Within GGA-PBEsol, Zn substituting for Al in GaAlPSb (Cm) (under -1.5% of biaxial strain in the (10-10) plane (on the ordered crystal's own axes), 1 in 9) is found to have a computed widest gap near the Fermi level of 0.272 eV and a computed gap between filled and empty levels of 0.000 eV.
In2SeS (P-6m2) was studied in PBEsol+D3(BJ), where its computed widest gap near the Fermi level equals 0.439 eV and its computed gap between filled and empty levels equals 0.439 eV.